First-principles data

a missing S atom in free-standing puckered monolayer GeS was studied in r2SCAN+rVV10 + SOC (remark: such values missed their lab check), where its (+1/0) charge transition level above the VBM equals 0.04 eV, its donor ionization energy (+1/0) equals 1.92 eV, its CTL (+1/0) w.r.t. vacuum equals -5.30 eV, its acceptor ionization energy (0/-1) equals 1.75 eV, its (0/-1) charge transition level below the CBM equals 0.21 eV and its CTL (0/-1) w.r.t. vacuum equals -3.59 eV.

Substitutional C on the O site in beta-Ga2O3 [#12] (O site with 3 Ga ligands, mean bond length 1.87 Å, net spin moment 0 μB when the charge is +2 and 1 μB when it is +1, metastable geometry at charge +2) was studied in HSE06 (remark: one charge is never the lowest (negative U)), where its (+2/+1) charge transition level above the VBM equals 1.44 eV and its (+2/+1) charge transition level below the CBM equals 2.77 eV.

Within r2SCAN+rVV10 with HSE06 band edges, substitutional Ge on the W site in 2H-WSe2 [#194] (remark: a lower state may be missing) is found to have a (+1/0) charge transition level above the VBM of 0.20 eV, a donor ionization energy (+1/0) of 1.30 eV, an acceptor ionization energy (0/-1) of 0.44 eV and a (0/-1) charge transition level below the CBM of 1.06 eV.

Be on Hf's site in monoclinic HfO2 [P21/c] (net spin 0 μB at charge 0 and 1 μB at charge -1, in a metastable form at charge -1) was studied in HSE06 (remark: it has rearranged away from the named sites; the same atoms are lower as another defect; one charge is never the lowest (negative U)), where its acceptor ionization energy (0/-1) equals 1.95 eV and its (0/-1) charge transition level below the CBM equals 3.77 eV.

Within DD-RSH-CAM, substitutional K on the Si site in beta-Si3N4 is found to have a (-1/-2) charge transition level above the VBM of 2.49 eV, a (-1/-2) charge transition level below the CBM of 4.40 eV, a (-2/-3) charge transition level above the VBM of 3.48 eV and a (-2/-3) charge transition level below the CBM of 3.40 eV.

Within DD-RSH-CAM, a F interstitial in sinoite (Si2ON2) (remark: a lower state may be missing; the host's gap may be too wide; this method missed its lab check) is found to have a (+1/-1) charge transition level above the VBM of 2.03 eV and a (+1/-1) charge transition level below the CBM of 6.08 eV.

Interstitial Ti in zinc-blende AlP [F-43m] was studied in DD-RSH-CAM (remark: a lower state may be missing; less sure for a partly filled d or f shell; a charge may not be stable; this method missed its lab check), where its (+3/+2) charge transition level above the VBM equals 0.17 eV and its (+3/+2) charge transition level below the CBM equals 2.32 eV.

Mo-substitutional Hf in freestanding ML 2H-MoS2 was studied in dielectric-dependent range-separated hybrid r2SCAN (remark: such values missed their lab check), where its (-1/-2) charge transition level above the VBM equals 2.13 eV, its (-1/-2) charge transition level below the CBM equals 0.62 eV and its CTL (-1/-2) w.r.t. vacuum equals -4.53 eV.

Substitutional Mg on the Zn site in ZnO was studied in DD-RSH-CAM (remark: a charge may not be stable; the host's gap may be too wide), where its (+2/0) charge transition level above the VBM equals 0.16 eV and its (+2/0) charge transition level below the CBM equals 3.78 eV.

A B interstitial in 4H-SiC (M_tot = 0 μ_B at q = +3, M_tot = 1 μ_B at q = +2, metastable state at q = +2) was studied in DD-r2SCAN, where its (+3/+2) charge transition level above the VBM equals 1.49 eV and its (+3/+2) charge transition level below the CBM equals 2.01 eV.

Within HSE06, a Rh interstitial in Si (most stable configuration of each charge state) is found to have a (+1/0) charge transition level above the VBM of 0.18 eV, a d(ET − EV)/dp, +1/0 level of -6 meV/GPa and a ∂(E_CBM − ε(+1/0))/∂P of -12 meV/GPa.

Within HSE06, Si adatom on a freestanding 2H-WS2 monolayer (remark: such values missed their lab check) is found to have a (+2/+1) charge transition level above the VBM of 0.19 eV, a (+2/+1) charge transition level below the CBM of 2.17 eV, a CTL (+2/+1) w.r.t. vacuum of -5.92 eV, a (+1/0) charge transition level above the VBM of 1.02 eV, a donor ionization energy (+1/0) of 1.34 eV and a CTL (+1/0) w.r.t. vacuum of -5.10 eV.

Within HSE06, substitutional Ru on the Ti site in rutile TiO2 (remark: less sure for a partly filled d or f shell; a charge may not be stable; the host's gap is unsure) is found to have a (+4/+3) charge transition level above the VBM of 0.17 eV, a (+4/+3) charge transition level below the CBM of 3.24 eV, a (+3/+2) charge transition level above the VBM of 0.48 eV, a (+3/+2) charge transition level below the CBM of 2.93 eV, a (+2/+1) charge transition level above the VBM of 0.58 eV and a (+2/+1) charge transition level below the CBM of 2.83 eV.

Within r2SCAN+rVV10, a same-plane pair of adjacent selenium vacancies in an isolated InSe monolayer (remark: such values missed their lab check) is found to have an acceptor ionization energy (0/-1) of 1.51 eV, a (0/-1) charge transition level below the CBM of 0.56 eV, a CTL (0/-1) w.r.t. vacuum of -4.76 eV, a (-1/-2) charge transition level above the VBM of 2.37 eV, a (-1/-2) charge transition level below the CBM of -0.30 eV and a CTL (-1/-2) w.r.t. vacuum of -3.90 eV.

C on Se's site in 2H-MoSe2 [P63/mmc] was studied in DD-RSH-CAM, where its acceptor ionization energy (0/-1) equals 0.83 eV and its (0/-1) charge transition level below the CBM equals 0.55 eV.

Substitutional Al on the Y site in cubic Y2O3 [#206] (8a site, CN = 6 (O), d_avg = 2.28 Å) was studied in HSE06 (remark: the carriers may be the host's own; a charge may not be stable; the host's gap may be too narrow), where its (+2/0) charge transition level above the VBM equals 0.89 eV and its (+2/0) charge transition level below the CBM equals 4.76 eV.